interface of GaAsP (43.75% P) with GaAs on GaAs$_{0.9375}$Sb$_{0.0625}$(001) by HSE06 with spin–orbit coupling → electron barrier from the first layer into the second -0.243 eV, hole barrier from the first layer into the second -0.112 eV, calculated first layer's gap 1.590 eV, calculated second layer's gap 1.235 eV
film of Pt(001) on BaSO$_4$(001) (baryte structure) by r²SCAN+rVV10 with HSE06 band edges → electron barrier 4.70 eV
a-Al$_2$O$_3$–crystalline Zr$_3$MoN$_4$ interface, interfacial oxygen 7 nm⁻² by r2SCAN meta-GGA (remark: a learned potential made the glass; this method failed its lab check) → effective work function 5.139 eV
a-SiO$_2$–SnZr interface by r2SCAN meta-GGA (remark: a learned potential made the glass) → effective work function 4.211 eV, work function of the parted electrode 4.204 eV, unrelaxed work of separation 0.455 J/m²